Crystal  Space group  System  Theory  Remark  Result
CuSn  -  film with its surfaces parallel to the (10$\bar{1}$0) planes, thickness: approx. 11 Å  DFT-PBE  doubtful  near-Fermi-level density of states (DOS, window half-width ≈ 0.2 eV) 0.468 states/eV per atom
CaCdPb(10$\bar{1}$0)  #189  film 20.0 angstroms in thickness  DFT-PBEsol  -  near-Fermi-level density of states (DOS, window half-width ≈ 0.2 eV) 0.306 states/eV per atom
AlAsNiPt(100)  #31  film 5.6 angstroms in thickness  DFT-PBE  -  near-Fermi-level density of states (DOS, window half-width ≈ 0.2 eV) 0.704 states/eV per atom
PbTi$_{3}$  -  film with its surfaces parallel to the (0001) planes, about 10 Å thick, with tin in place of the outermost lead  DFT-r2SCAN  -  near-Fermi-level density of states (DOS, window half-width ≈ 0.2 eV) 0.865 states/eV per atom; spin polarisation in the vicinity of the Fermi level -6.80 %; maximum atom-resolved spin moment 0.891 μ_B